Calculated properties

[r2SCAN+rVV10] Zr19Be18Te18 in Pmm2: enthalpy of formation = -0.7 eV per atom
[r2SCAN meta-GGA] Ni2SiP in Pbca: ρ = 5.97 g cm⁻³, energy relative to competing phases = 22 meV atom⁻¹, cohesive energy = 4.79 eV per atom, total density of states (TDOS) at E_F = 0.36 per eV per atom
[r2SCAN meta-GGA] AlGa4BeIr6(110) surface in P2_1: specific surface energy = 1.9 J m-2
[r2SCAN+rVV10] ordered Na0.5Li0.5La3Co2ZnB2 in P4mm, without spin polarization: cell volume per atom = 21 Å³ per atom
[GGA-PBEsol] Cu16Mg6Si7(110) surface in Fm-3m: specific surface energy = 1.3 J m-2
[r2SCAN+rVV10] Cu2ScAs2 in P-3m1: cell volume per atom = 17 Å³ per atom
[r2SCAN meta-GGA] MgScO4B in Pnma: ρ = 3.35 g cm⁻³, energy relative to competing phases = 34 meV atom⁻¹, cohesive energy = 6.50 eV per atom [experiment: density = 3.325 g/cm³ (warwickite, X-ray diffraction)]
[derived from HSE06, and from the study of doping limits (r2SCAN+rVV10, against HSE06's band edges)] Ga3Mg6Li2NaTe12 in I-42m: doping-limit window width = 0.61 eV
[HSE06 hybrid DFT] GeAs2Se in Pmc2_1: computed E_g (direct) = 0.36 eV
[HSE06+D3] Ti6BiS13Cl in R-3: cell volume per atom = 21 Å³ per atom
[r2SCAN meta-GGA] Sn2InNi20B6 in Fm-3m: shear elastic modulus = 85 GPa, Young's modulus E = 228 GPa
[r2SCAN meta-GGA] AlCu12(310) surface in Im-3: specific surface energy = 1.5 J m-2
[r2SCAN meta-GGA] TaWN in P4/nmm, neutral N vacancy, N-rich: defect formation enthalpy ΔH_f = 3.2 eV
[HSE06+D3] MgLi3Cs4AsTe3 in C2/m: computed E_g (direct) = 2.47 eV, bandgap calculated with spin–orbit coupling (SOC) = 2.22 eV, ρ = 4.59 g cm⁻³, energy relative to competing phases = 30 meV atom⁻¹
[r2SCAN meta-GGA] V2LiO4 in Fd-3m, neutral vacancy on the O sublattice, O-rich limit: defect formation enthalpy ΔH_f = 4.8 eV
[r2SCAN meta-GGA] SnLaGe(151) surface in Cmcm (remark: perhaps lowered by a distortion): specific surface energy = 0.7 J m-2